{"formula": "Mg5ZnO6", "sg": "P2/m", "xc": "MS2", "electron effective mass [mₑ]": 0.32}
{"formula": "AlB3N4", "sg": "Pmm2", "xc": "optB88-vdW", "electron effective mass [mₑ]": 0.88}
{"formula": "ZrGe3O8", "sg": "C222", "case": "(100)-plane biaxial strain: -3%", "xc": "DFT (PBEsol)", "electron effective mass [mₑ]": 0.40}
{"formula": "Cu2TiWO6", "sg": "R3", "xc": "LDA+U", "electron effective mass [mₑ]": 0.97}
{"formula": "Al4B3P7", "sg": "Cm", "case": "(001)-plane biaxial strain: +0.5%", "xc": "DFT (PBE)", "remark": "doubtful", "electron effective mass [mₑ]": 0.34}
{"formula": "CuBS2", "sg": "I-42d", "case": "(001)-plane biaxial strain: -1.2%", "xc": "DFT (PBEsol)", "electron effective mass [mₑ]": 0.44}
{"formula": "YAlO3", "sg": "Imma", "xc": "DFT (PBEsol)", "electron effective mass [mₑ]": 0.79}
{"formula": "La2ScAlO6", "sg": "P4/mmm", "case": "at 4 GPa", "xc": "DFT (PBE)", "electron effective mass [mₑ]": 0.63}
{"formula": "rock salt rubidium bromide", "xc": "DFT (r2SCAN)", "electron effective mass [mₑ]": 0.39}
{"formula": "W2Mo2S7Se", "sg": "Pm", "case": "(001)-plane biaxial strain: -0.5%", "xc": "PBE+D3(BJ)", "remark": "doubtful: the k-points may have missed a band edge, or a crossing of bands", "electron effective mass [mₑ]": 0.58}
{"formula": "Al2NP", "sg": "P-6m2", "xc": "PBE+D3(BJ)", "electron effective mass [mₑ]": 0.13}
{"formula": "YLuO3", "sg": "P21/m", "xc": "DFT (r2SCAN)", "electron effective mass [mₑ]": 0.87}
{"formula": "MgCdSn2O6", "sg": "R3", "xc": "DFT (PBE)", "electron effective mass [mₑ]": 0.22}
{"formula": "SnWO5", "sg": "Pm", "case": "under biaxial strain of +2.25% in the (010) plane, other dimensions fixed", "xc": "DFT (r2SCAN)", "remark": "doubtful", "electron effective mass [mₑ]": 1.04}
{"formula": "SrBi2TiO6", "sg": "R32", "xc": "AM05", "electron effective mass [mₑ]": 0.85}
{"formula": "ordered Ga1.5Al0.5O3", "sg": "R3", "case": "(0001)-plane biaxial strain: +1%", "xc": "DFT (PBE)", "electron effective mass [mₑ]": 0.25}
{"formula": "MgAg2SiTe4", "sg": "I-4", "xc": "MS2", "remark": "doubtful", "electron effective mass [mₑ]": 0.14}
{"formula": "ordered Cd0.75Zn0.25Se", "sg": "P3m1", "case": "(0001)-plane biaxial strain: -2.25%", "xc": "DFT (PBEsol)", "electron effective mass [mₑ]": 0.06}
{"formula": "CuPt-type In0.5Al0.5P", "xc": "DFT (PBEsol)", "electron effective mass [mₑ]": 0.32}
{"formula": "alpha-silicon nitride", "case": "strained +4.5% in shear between [1-100] and [0001]", "xc": "DFT (PBE)", "electron effective mass [mₑ]": 0.63, "experimental value": "Si3N4 (amorphous): electron mass = 0.5 m_e (film, approximate value)"}
{"formula": "elpasolite Cs2NaBiF6", "sg": "Fm-3m", "case": "on the lattice of Cs2NaYF6", "xc": "DFT (r2SCAN)", "electron effective mass [mₑ]": 1.57}
{"formula": "AuBr", "sg": "P42/ncm", "xc": "PBE+D3", "electron effective mass [mₑ]": 0.69}
{"formula": "K6TaNbO16", "sg": "C2", "xc": "DFT (PBE)", "remark": "doubtful", "electron effective mass [mₑ]": 3.84}
{"formula": "niobium(V) oxide", "sg": "Pmmn", "xc": "DFT (r2SCAN)", "electron effective mass [mₑ]": 0.66, "experimental value": "Nb2O5 (α): electron mass = 4 m_e (oxygen-deficient, n-type, Seebeck effect)"}
{"formula": "ScInYGaN4", "sg": "P2/m", "xc": "DFT (PBEsol)", "remark": "doubtful: the gap is so narrow that the bands may be inverted", "electron effective mass [mₑ]": 0.07}
{"formula": "rock salt lead selenide", "case": "(001)-plane biaxial strain: +0.8%", "xc": "DFT (PBE)", "electron effective mass [mₑ]": 0.14, "experimental value": "unstrained PbSe (Fm-3m): electron mass = 0.07 m_e (300 K)"}
{"formula": "Sn4Se5S3", "sg": "Cm", "case": "+0.5% uniaxial strain along [100]", "xc": "PBE+D3", "electron effective mass [mₑ]": 0.35}
{"formula": "B3 aluminum phosphide", "xc": "DFT (PBEsol)", "electron effective mass [mₑ]": 0.32}
{"formula": "Cd2ZnS3", "sg": "I-4m2", "case": "+3% uniaxial strain along [100]", "xc": "DFT-LDA", "electron effective mass [mₑ]": 0.14}
{"formula": "PbZnSe2", "sg": "P3m1", "xc": "DFT-LDA", "remark": "doubtful: the gap is so narrow that the bands may be inverted", "electron effective mass [mₑ]": 0.34}
{"formula": "cubic perovskite cesium calcium bromide", "sg": "Pm-3m", "xc": "DFT-LDA", "electron effective mass [mₑ]": 0.31}
{"formula": "BaTiO3", "sg": "Amm2", "case": "+1.5% biaxial strain in the (010) plane", "xc": "DFT-LDA", "electron effective mass [mₑ]": 0.73, "experimental value": "BaTiO3 (P4mm): electron mass = 6.5 m_e (n-type)"}